{"compound": "L11 PtCo", "system": "compare: mixture", "method": "PBEsol against the same mixture relaxed again", "E(compound) − E(competing-phase mixture) in PBEsol [meV per atom]": 74}
{"compound": "Ba8Fe7GaSi4O28", "space_group": "P2", "system": "compare: mixture", "method": "PBEsol against the same mixture relaxed again", "E(compound) − E(competing-phase mixture) in PBEsol [meV per atom]": 25}
{"compound": "Mg2PtAg", "space_group": "Fm-3m", "system": "compare: mixture", "method": "PBEsol against the same mixture relaxed again", "E(compound) − E(competing-phase mixture) in PBEsol [meV per atom]": -10}
{"compound": "ordered BeTe0.5Se0.5", "space_group": "I-42d, #122", "system": "compare: mixture", "method": "PBEsol against the same mixture relaxed again", "E(compound) − E(competing-phase mixture) in PBEsol [meV per atom]": 23}
{"compound": "K7GeO8P", "space_group": "P21, #4", "system": "compare: mixture", "method": "PBEsol against the same mixture relaxed again", "E(compound) − E(competing-phase mixture) in PBEsol [meV per atom]": 25}